Nb$_6$C$_5$N (space group P$\bar{3}$1m, no. 162) was studied in PET-OMat-S (machine-learned potential), where its lowest optical phonon at the zone centre (negative if imaginary) equals 159.2 cm⁻¹.

Bi substituting for Sn (site 1 of 2) in a sheet of Sn3Se4 (1 in 12) was studied in r²SCAN+SOC (remark: doubtful: the cells may differ in a second way, such as a distortion that only some of them made, so their differences needn't come from the stated change), where its work function equals 5.18 eV.

A vanadium dopant on an iron site in cubic perovskite SrFeO$_3$ (space group Pm$\bar{3}$m, no. 221) (substituted fraction x = 1/7) was studied in DFT (r2SCAN), where its density of states within about 0.4 eV of the Fermi level equals 0.164 states/eV per atom, its spin polarisation near the Fermi level equals 3.44 %, its net spin moment of the cell equals 24.09 μB and its largest spin moment on one atom equals 3.374 μB.

MgZn5S2Se4 (space group Cm) was studied in PET-OMAD-S (machine-learned potential), where its formation energy equals -0.81 eV/atom.

An arsenic dopant on a nickel site in δ-Al$_3$Ni$_2$ (substituted fraction x = 1/18) was studied in hybrid DFT (HSE06), where its substitution energy equals 2.07 eV.

Within DFT (r2SCAN), In$_4$NPAs$_2$ (space group Pmm2, no. 25) is found to have a lattice constant a of 4.079 Å, a lattice constant b of 8.231 Å and a lattice constant c of 5.728 Å.

Within DFT (PBEsol), the Ti-Zn-Al compound Ti$_3$ZnAl (space group Cmcm, no. 63) is found to have a density of states within about 0.2 eV of the Fermi level of 0.943 states/eV per atom, a shear modulus (Hill average) of 53.68 GPa, a Young's modulus (Hill average) of 139.8 GPa, a Poisson's ratio (Hill average) of 0.302, a longitudinal speed of sound in a polycrystal of 6.140 km/s and a transverse speed of sound in a polycrystal of 3.269 km/s.

Al$_4$SbP$_3$ (space group P$\bar{4}$3m, no. 215) was studied in hybrid DFT (HSE06), where its shear modulus (Hill average) equals 45.38 GPa, its Young's modulus (Hill average) equals 114.4 GPa, its energy of mixing from AlP and AlSb in the F-43m structure equals 65.88 meV/atom, its Poisson's ratio (Hill average) equals 0.261, its Vickers hardness (empirical estimate) equals 6.852 GPa and its longitudinal speed of sound in a polycrystal equals 6.857 km/s.

A film with its surfaces parallel to the (0001) planes of Mg-Pd-Au compound Mg$_4$PdAu$_2$ (thickness: approx. 15 Å, indexing: ordered cell) was studied in rev-vdW-DF2, where its computed band gap equals 0.00 eV.

Within hybrid DFT (HSE06), the Sr-Au-Ga compound Sr$_2$Au$_3$Ga$_6$ (space group P$\bar{6}$2m, no. 189) is found to have a computed band gap of 0.00 eV.

A neutral Li interstitial in KNaTeBr6 (space group P312) (27-atom cell) was studied in DD-RSH-CAM, where its computed widest gap near the Fermi level equals 2.334 eV, its net spin moment of the cell equals 1 μB and its largest spin moment on one atom equals 0.176 μB.

the Ti-Cu-Al compound TiCuAl (space group I4mm, no. 107) was studied in AM05, where its density of states within about 0.4 eV of the Fermi level equals 0.719 states/eV per atom.

a (100)-oriented UPAs surface (space group P4/nmm, no. 129) (7.6-Å-thick slab) was studied in PBEsol+SOC (remark: doubtful), where its magnetic moment equals 0.23 μB/atom.

Within optB86b-vdW, neutral antisite selenium on the tin sublattice (site 3 of 3) in TaSn$_3$S$_7$Se (space group P3m1, no. 156) (36-atom host supercell) is found to have a density of states within about 0.4 eV of the Fermi level of 0.226 states/eV per atom.

A (100) slab of Ba-Pt-Ga compound BaPtGa (space group P4/nmm, no. 129) (4.6-Å-thick slab) was studied in HSE12s (remark: doubtful: it includes the strain energy of another functional's geometry), where its surface energy equals 0.50 J/m2.

Within optB88-vdW, an iridium dopant on a silver site in silver oxide (Ag$_2$O$_3$) (space group Fdd2, no. 43) (substituted fraction x = 1/12) (remark: doubtful: it includes the strain energy of another functional's geometry) is found to have a substitution energy of -2.51 eV.

Within DFT (PBEsol), an indium dopant on an aluminum site in calcium palladium aluminum germanide (Ca$_2$Pd$_4$AlGe$_3$) (space group P$\bar{4}$m2, no. 115) (substituted fraction x = 1/4) is found to have a substitution energy of 0.60 eV.

A tin dopant on an arsenic site in Ba$_2$ScAsO$_6$ (space group Fm$\bar{3}$m, no. 225) (substituted fraction x = 1/4) was studied in optB88-vdW (remark: doubtful: it includes the strain energy of another functional's geometry), where its substitution energy equals 0.09 eV.

Within HSE06+D3(BJ), a neutral vacant platinum site (next to 5 Se and 1 Te) in Pt$_3$SSe$_3$Te$_2$ (space group Cm, no. 8) (27-atom cell, chemical potentials of the pure elements) (remark: doubtful: it includes the strain energy of another functional's geometry) is found to have a formation energy of 2.80 eV.

Within TM, Sr$_4$PSe$_2$ (space group Cmcm, no. 63) is found to have a density of states within about 0.4 eV of the Fermi level of 0.455 states/eV per atom.

The (010) surface of Sc6IrCo5 (space group Cmmm) (19.7 Å film) was studied in hybrid DFT (HSE06), where its density of states within about 0.2 eV of the Fermi level equals 0.324 states/eV per atom and its largest spin moment on one atom equals 1.746 μB.

the Co-Ni-Cu-Ru compound Co$_4$Ni$_4$Cu$_5$Ru (space group Pm, no. 6) was studied in SevenNet-0 (machine-learned potential), where its bulk modulus equals 186 GPa.

the Ca-Ag-Zn compound Ca$_2$Ag$_2$Zn (space group C2/m, no. 12) was studied in r²SCAN+SOC, where its density of states within about 0.4 eV of the Fermi level equals 0.497 states/eV per atom.

Within PET-MAD-S 1.6 (machine-learned potential), an aluminum dopant on a tin site (next to 1 Pt and 1 Sn) in Sr-Pt-Sn compound Sr$_3$PtSn$_3$ (space group P$\bar{1}$, no. 2) (substituted fraction x = 1/12) is found to have a substitution energy of 0.84 eV.

A carbon dopant on a boron site in Ba$_2$Pd$_6$BAs (space group R$\bar{3}$m, no. 166) (substituted fraction x = 1/4) was studied in DFT (r2SCAN), where its substitution energy equals 1.53 eV.

Within AM05, barium strontium rhodium hydride (Ba$_3$SrRh$_2$H$_{10}$) (space group Pmm2, no. 25) is found to have a computed band gap of 0.46 eV.

the Ba-Y-In compound BaYIn$_2$ (space group P4/mmm, no. 123) was studied in DFT (PBEsol), where its volume equals 30.4 Å³/atom.

Within hybrid DFT (HSE06), a neutral vacant rubidium site (site 1 of 2) in rubidium calcium thorium selenide (Rb$_2$CaThSe$_4$) (space group P2/m, no. 10) (32-atom host supercell) is found to have a computed widest gap near the Fermi level of 2.951 eV and a computed gap between filled and empty levels of 0.000 eV.

Within DFT-LDA, a gallium dopant on an aluminum site (6-fold site) in Pt-Al compound Pt$_2$Al$_3$ (space group P$\bar{3}$m1, no. 164) (substituted fraction x = 1/27) (remark: doubtful: it includes the strain energy of another functional's geometry) is found to have a substitution energy of 0.71 eV.

A (001) slab of lanthanum gallium nitride (La$_2$GaN$_3$) (space group C2/c, no. 15) (11.9-Å-thick slab) was studied in hybrid DFT (HSE06), where its computed smallest direct gap equals 2.573 eV.

Within DFT (PBEsol), neutral hydrogen at an interstitial site in calcium ruthenium oxide (Ca$_6$RuO$_8$) (space group I4/mmm, no. 139) (30-atom host supercell) (remark: doubtful: the average over energy may be far from the value at the Fermi level itself, and can even change the other way) is found to have a density of states within about 0.4 eV of the Fermi level of 0.256 states/eV per atom and a spin polarisation near the Fermi level of -80.51 %.

the Nb-V-Al compound Nb$_2$V$_3$Al (space group P6$_3$/mmc, no. 194) was studied in r²SCAN+rVV10, where its formation energy equals -0.16 eV/atom.